First-principles data

Au3V (space group P6_3/mmc, no. 194) was studied in DFT-PBEsol (remark: not the ground state), where its net spin moment equals 0.63 μB per atom.

Within DFT-r2SCAN, Zn substituting for Ga (site 3 of 4) in Ga7AlSb8 (space group Amm2) (1 in 14) is found to have an a of 8.726 Å, a b lattice parameter of 8.696 Å, a c of 12.16 Å, an average distance from the dopant site to its 4 nearest neighbors of 2.615 Å and a per-atom volume change ΔV/V0 of -0.373 %.

Mg substituting for Si (site 5 of 6) in Si3C (space group P-1) (1 in 24) was studied in DFT-PBEsol, where its a equals 3.429 Å, its b lattice parameter equals 6.156 Å, its c equals 11.46 Å, its average distance from the dopant site to its 4 nearest neighbors equals 2.454 Å and its per-atom volume change ΔV/V0 equals 1.025 %.

A neutral Ge vacancy defect (Vac_Ge) in Pt2Ge (space group I4/mmm, no. 139) (Ge-rich case, periodic cell with 24 atoms) was studied in DFT-PBEsol, where its defect formation energy equals 2.84 eV.

Within r2SCAN+rVV10, a (11-20)-oriented NiCo2VSi5 surface (space group P3m1, no. 156) (film thickness 5.6 Å) is found to have a theoretical electronic band gap of 0.00 eV.

Se substituting for O (next to 2 Ru and 1 W) in RuWO5 (space group Amm2) (1 in 20) was studied in DFT-PBEsol (remark: doubtful: the cells may differ in a second way, such as a distortion that only some of them made, so their differences needn't come from the stated change), where its density of states within about 0.4 eV of the Fermi energy equals 0.253 states/eV per atom.

Within HSE06+D3(BJ), In at the Ta position (In_Ta) in TaS2 (space group R-3m, no. 166) (on 1 of 8 sublattice sites) is found to have a substitution energy E_sub of 2.81 eV.

P substituting for S (next to 1 Cu and 3 Sc) in YSc4CuS8 (space group R3m) (1 in 16) was studied in MACE-MPA-0 (machine-learned potential), where its substitution energy E_sub equals 1.95 eV.